Calculated properties

According to rev-vdW-DF2//r2SCAN+rVV10, the reaction OH* + H2S → SH* + H2O (surface group's replacement) on non-crystalline InGaZnO₄ bearing 6.9 surface OH groups per nm² (1.16 nm² cell) (remark: not checked against measurements; one patch of a glass that a learned potential made) has a binding energy of the reactant to the surface (negative if bound) of -0.53 eV and a net energy change from isolated reactants to isolated products at the most favorable site examined of -0.51 eV.